Simulation summary

Compound	Case	Theory	Remark	Result
PhEt-covered ruthenium (10-11) surface	0.93 nm² cell, PhEt: ethylbenzene	optB88-vdW//rev-vdW-DF2	not checked against measurements	average binding energy per adsorbate at 1.1 per nm², with negative meaning bound -2.55 eV; average binding energy per adsorbate at 2.2 per nm², with negative meaning bound -2.20 eV; average binding energy per adsorbate at 3.2 per nm², with negative meaning bound -1.42 eV
AlF adlayer on the Mo(321) surface	periodic surface cell of 1.11 square nanometres	RPBE//rev-vdW-DF2	not checked against measurements; lies above a mixture of thinner and denser layers in rev-vdW-DF2	average binding energy per adsorbate at 3.6 per nm², with negative meaning bound -2.73 eV; average binding energy per adsorbate at 7.2 per nm², with negative meaning bound -2.67 eV; average binding energy per adsorbate at 9.0 per nm², with negative meaning bound -2.67 eV; average binding energy per adsorbate at 11.7 per nm², with negative meaning bound -2.58 eV